First-principles data

r2SCAN predicts that TlCaP3O9 (space group P-6c2) has a minimum phosphorus–oxygen bond distance d<sub>min</sub> of 1.49 Å, a minimum calcium–oxygen bond distance d<sub>min</sub> of 2.32 Å and a minimum thallium–oxygen bond distance d<sub>min</sub> of 2.91 Å.
r2SCAN predicts that TiTa3V8 (space group P3m1) has a smallest vanadium–vanadium separation d<sub>min</sub> of 2.47 Å, a minimum tantalum–vanadium bond distance d<sub>min</sub> of 2.89 Å and a minimum titanium–vanadium bond distance d<sub>min</sub> of 2.89 Å.